formula & symmetry & theory & remark & ΔE_mix vs. P4mm Cs2LiAgBr4 and P4mm Cs2LiAgCl4 [meV atom⁻¹] \\
\hline
AgBr2Cl2Cs2Li & No. 25 & GGA-PBEsol & doubtful: the cell and its end members may not have kept one structure & 9.971 \\
AgBrCl3Cs2Li & No. 25 & r²SCAN & doubtful: the cell and its end members may not have kept one structure & 6.619 \\